A surface Ta atom (bonded to 5 O, and to Cl of the adsorbate; 1.9 Å below the adsorbate-free surface's top heavy atom) beside intact adsorbed HfCl4 on amorphous Ta2O5 with 4.7 OH per nm² (coverage 0.79 per nm²) was studied in PBEsol ΔSCF on r2SCAN+rVV10 geometries (remark: its lab check passed, but had no case like this; one small patch, and a learned potential made the glass; the surface is metastable, as it has a lower form; less sure for a transition metal in a compound), where its ΔBE(Ta 4f7/2) vs. the substrate peak equals -0.05 eV.